With r2SCAN, we obtain for an interstitial O<sub>2</sub> in amorphous InGaZnO_x (In:Ga:Zn = 1:1:2) (site next to a void, relaxing at q = 0 to triplet O<sub>2</sub> with no O–metal bonds) (remark: a learned potential made the glass; not checked against measurements, and a related check on crystals missed; one site in one model) a (0/-2) charge transition level below the CBM of 0.17 eV, a (0/-1) charge transition level below the CBM of 0.34 eV and a (-1/-2) charge transition level below the CBM of -0.01 eV. Calculations on an In atom (neighbours O at 2.09, 2.11, 2.14, 2.17 and 2.21 Å; nearest metal Zn at 3.12 Å; 5.17 Å from the defect) at an O vacancy (charge +1; the missing O was bonded to 1 In, 1 Ga and 1 Zn; nearest metals In at 1.9 Å, Zn at 2.1 Å, Ga at 2.3 Å, In at 3.0 Å and In at 3.4 Å) in InGaZnO<sub>4</sub> in the amorphous state with r2SCAN (remark: a learned potential made the glass; it may ionize in a larger cell; this form is never the stable one in HSE06) yield a s-channel spin population in the atom's projector augmented-wave sphere of 0.004 electrons, an α minus β p-electron population in the atom's PAW sphere of 0.001 electrons and a d-projected spin population within the atomic PAW sphere of 0.001 electrons. Calculations on CsCl-type RhAl(110) with one surface Rh vacancy per cell (surface cell area 100 Å²) with PBEsol + Boltzmann transport (remark: the same calculation in r2SCAN missed its lab check on pure metals; a wider cell would probably scatter more) yield a surface diffuseness 1 − p (0 = fully specular) of 0.253, a resistivity increase due to surface scattering times film thickness, per surface, for thick films, averaged over the direction of current flow of 7.00 μΩ cm nm, a surface-scattering contribution to the resistivity–thickness product per surface, thick-film limit, current along [001] of 7.10 μΩ cm nm, a surface-scattering contribution to the resistivity–thickness product per surface, thick-film limit, current along [1-10] of 6.84 μΩ cm nm, a diffuse scattering cross section per defect of 15.1 Å² and a Δ(ρt)/n<sub>d</sub> with n<sub>d</sub> in nm⁻² (clean surface as reference) of 4.18 μΩ cm nm. With r2SCAN + spin-orbit coupling + Boltzmann transport with a constant mean free path, we obtain for Pt<sub>5</sub>CdP [P4/mmm] (r2SCAN-optimized geometry) (remark: the same calculation in r2SCAN missed its lab check; a component's sign depends on the scattering that is assumed) an initial slope dρ_H/dB of the ordinary Hall resistivity for B ∥ a at 295 K (negative if electron-like) of 6.03 ×10⁻¹⁰ m³/C, an ordinary weak-field Hall coefficient at 295 K with the field along the c axis (negative for electron-like carriers) of 2.40 ×10⁻¹⁰ m³/C and an orientationally averaged weak-field ordinary Hall coefficient at 295 K of 4.82 ×10⁻¹⁰ m³/C.